Simulation summary

According to r2SCAN, Cl diffusion along the coincidence interface of Cu(111) with β-Si3N4(0001) (9:1 lattice match, 0° rotation, strains of -0.3% and -0.3% in Si3N4) (remark: this method missed its lab check; an idealized interface; may depend on the cell's width) has an energy barrier for Cl interstitial or interstitialcy migration along [-101] of 1.35 eV and an energy barrier for Cl interstitial or interstitialcy migration along [1-21] of 1.35 eV. According to RPBE, Cl diffusion along the Σ11 (113)[1-10] symmetric tilt grain boundary in bcc Mo (remark: the same calculation in r2SCAN missed its lab check) has an energy barrier for Cl interstitial or interstitialcy migration along [1-10] of 0.87 eV and an energy barrier for Cl interstitial or interstitialcy migration along [33-2] of 3.36 eV.